Simulation summary

When an isolated slab with 8 metal-atom layers built from bulk P42/nmc Hf0.5Zr0.5O2 in the (100) orientation (clean film at a biaxial strain of -3%, Hf planes alternating with Zr planes, indexed to a 3.6 × 3.6 × 5.2 Å bulk cell) is calculated with r²SCAN+rVV10 (remark: not checked against measurements; the film left that phase as it relaxed, and what it became depends on the search), the slab excess energy over the equally strained bulk, divided by the combined area of both faces is 1.660 J/m2, the ΔE vs. unstrained bulk m-phase (P21/c) is 575.4 meV per cation and the absolute electrostatic potential energy difference between the vacuum regions on either side of the slab is 0.19 eV.